Computed values

GGA-PBEsol predicts that Br2 K1 Na3 O1 (Immm) has a mean nearest-neighbor distance d<sub>NN</sub>(Na) of 2.261 angstrom.